At the AM05 level, MgSiO3 (C2/m, no. 12) (remark: doubtful: it includes the strain energy of another functional's geometry) shows a formation energy from the elements of -2.74 eV atom⁻¹. In the lab, MgSiO3 (enstatite (orthorhombic), Pbca) shows a formation enthalpy of -1546.8 kJ/mol (298.15 K).
At the DFT-LDA level, WTiC2 (R-3m, no. 166) shows a formation energy from the elements of -0.54 eV atom⁻¹.
At the RPBE level, a neutral aluminum vacancy (site 2 of 4) in Al4HfZrC5 (R3m, no. 160) (cell size N_atoms = 33) (remark: doubtful) shows a N(E) within ~0.4 eV of E_F of 0.286 states/eV per atom.
According to PET-OMAD-S (machine-learned potential), TiSnSe4 (Imma) has a lowest optical phonon frequency at Γ (imaginary shown as negative) of -28.22 cm^-1.
According to PET-OMat-S (machine-learned potential), an atomically thin sheet of MoWTe4 (remark: doubtful: the cell and its end members may not have kept one structure) has a mixing energy relative to isostructural MoTe2 and WTe2 sheets of -1.104 meV atom⁻¹.
According to rev-vdW-DF2, Ge4SeS3 (R3m) has a formation energy from the elements of -0.33 eV atom⁻¹.
According to WC, the (111) face of RhAl3 (Pm-3m, no. 221) (film 13.3 angstroms in thickness) has a workfunction of 4.36 eV.
At the HSE06 hybrid DFT level, the (0001) face of 4H-Ge (H-terminated 13.2 Å slab) shows an ionization energy of 4.66 eV.
According to PBE+D3(BJ), the (111) surface of NaTl-type LiZn (Fd-3m) (10.7 Å film) (remark: doubtful: it includes the strain energy of another functional's geometry) has an E_surf of 1.06 J/m2.
At the DFT-LDA level, chlorine on the sulfur site (site 2 of 2) in In4TeSeS2 (P3m1, no. 156) (1 out of 8) shows a calculated E_LUMO − E_HOMO of 0.000 eV.
At the DFT-LDA level, the (11-20) face of In2GaAlP4 (P3m1, no. 156) (film 10.1 angstroms in thickness) (remark: doubtful: it includes the strain energy of another functional's geometry) shows an E_surf of 0.78 J/m2.
According to r2SCAN meta-GGA, Sr2Sb2BiP (Imma) (remark: doubtful: the cell and its end members may not have kept one structure) has an alloy formation enthalpy from the P4/nmm parent compounds SrSbP and SrSbBi of 33.81 meV atom⁻¹.
At the MACE-MPA-0 (machine-learned potential) level, W3Mn (R-3m) shows a Hill-averaged shear modulus G_H of 124.6 GPa, a VRH Young's modulus of 325.0 GPa, an elastic constant C11 of 420.5 GPa, an elastic constant C12 of 172.8 GPa, an elastic constant C13 of 208.8 GPa and an elastic constant C33 of 489.8 GPa.
According to DFT (PBE), RbSrCl3 (Cmcm) has a bulk modulus of 18 GPa.
At the HSE06 hybrid DFT level, the (100) face of ZrTiO4 (Pmn2_1, no. 31) (film 7.8 angstroms in thickness) shows an ionization energy of 8.41 eV.
At the DFT (PBE) level, TaW (Pm, no. 6) shows a N(E) within ~0.4 eV of E_F of 0.702 states/eV per atom.
At the vdW-DF-C09 level, arsenic on the phosphorus site (next to 4 Ir, 2 Ru and 3 Sc) in Sc3RuIr2P3 (Amm2, no. 38) (doped with 8.33% arsenic) shows a N(E) within ~0.4 eV of E_F of 0.458 states/eV per atom.
According to MACE-MPA-0+D3(BJ) (machine-learned potential), Li4SrB2O6 (P42/mnm) has a formation energy from the elements of -2.63 eV atom⁻¹.
According to r2SCAN+D3(BJ), an atomically thin sheet of tolbachite (CuCl2) (thickness 1 layer) has a maximum local spin moment of 0.552 Bohr magnetons.
According to r2SCAN meta-GGA, the (11-20) face of wurtzite MgTe (P6_3mc, no. 186) (film 6.9 angstroms in thickness) has a CBM depth below vacuum of 2.83 eV.
According to DFT (PBE), neutral tin on the germanium site (next to 3 Ge and 1 Sn) in SnGe4Si (P3m1, no. 156) (cell size N_atoms = 24) has a N(E) within ~0.4 eV of E_F of 0.064 states/eV per atom.
According to DFT-LDA, beta-PbO (Pbcm) has a m_e* of 0.30 m₀.
According to DFT (PBEsol), the (110) face of VCoSi (F-43m, no. 216) (film 11.5 angstroms in thickness) (remark: doubtful: it includes the strain energy of another functional's geometry) has an E_surf of 2.96 J/m2.
At the PET-MAD-S 1.6 (machine-learned potential) level, the (010) face of ZrTiSi4 (Pmmn, no. 59) (film 5.4 angstroms in thickness) shows an E_surf of 1.83 J/m2.